Simulation summary

Task: estimate the r²SCAN result for Y3V2N6 (I4/mmm, no. 139).
Answer: Bader partial charge averaged over Y sites 2.04 e, Bader partial charge averaged over V sites 1.88 e and Bader partial charge averaged over N sites -1.65 e

Task: estimate the r²SCAN result for TiNiCuIn (F-43m, no. 216).
Answer: average volume per atom 14.4 Å^3/atom

Task: estimate the r²SCAN result for SrAg9Sn2 (R-3m, no. 166).
Answer: real permittivity ε′ at 633 nm -18 and ε″(633 nm) 14

Q: What does r2SCAN+rVV10 give for Ba3Au4Sb4 (C2/m, no. 12)?
A: The Ba 5d projected DOS at the Fermi level (states/eV per Ba atom) is 0.30, the Au 5d projected DOS at the Fermi level (states/eV per Au atom) is 0.035, the Sb 5s projected DOS at the Fermi level (states/eV per Sb atom) is 0.020 and the Sb 5p projected DOS at the Fermi level (states/eV per Sb atom) is 0.11.